First-principles data

Compound  Space group  System  Theory  Remark  Result
TaRuGe  Pnma  -  r²SCAN+SOC  -  density of states within about 0.4 eV of the Fermi level 0.565 states/eV per atom
CsNaZn2AsP  Pm  2 + 2 superlattice  HSE06  -  energy of formation -0.46 eV/atom
Ga2TeSe  -  sheet, two layers, turned 180°, Se over a hollow  r²SCAN+D3(BJ)  doubtful  ionization energy 5.04 eV
CuNiZn2Ge  P2/m  1 + 1 superlattice  HSE12s  -  calculated band gap 0.00 eV